Simulation summary

Compound; Case; Functional; Remark; Fermi level above the 4H-SiC VBM at which charge states 0 and -1 have equal formation energy [eV]
O at an interstitial site near the interface between (1-100)-oriented 4H-SiC and its SiO2 overlayer; within amorphous SiO2, 0.1 Å off interface 2, attached to 3 Si in charge state q = +2, to 2 Si in charge state q = -2; HISS; "one site in one model; one charge is only metastable; its rebonding leaves an atom further out short of a bond; the same calculation in HSE06 missed its lab check"; 3.75